Calculated properties

B2GP-PLYP-D3(BJ)//ωB97X-D3(BJ) gives the gas-phase dissociative electron attachment e⁻ + Mo(NtBu)2Br → Mo(NtBu)2 + Br⁻ (remark: not checked against measurements; spin-contaminated; a ground state's spin is unsure) a 0 K thermochemical limit for the reaction of 1.03 eV.